Simulation summary

With r²SCAN, we obtain for a Ga atom (bonded to 5 O; 2.93 Å from the defect) at interstitial H (charge -1; as H on metal; nearest metals Zn at 1.7 Å, Ga at 1.8 Å, Zn at 2.7 Å, Ga at 2.9 Å and Zn at 3.0 Å) in glassy InGaZnO₄ (remark: not checked against measurements; a learned potential made the glass; usually not the lowest form at this charge; without the cell's charged background, about 0.2 eV higher per unit of positive charge; with the core hole its sign may differ) an initial-state Ga 1s core-level binding energy shift relative to the Ga average in the defect-free film of 0.17 eV and a defect-induced initial-state shift in the Ga 1s binding energy of the same atom of 0.05 eV.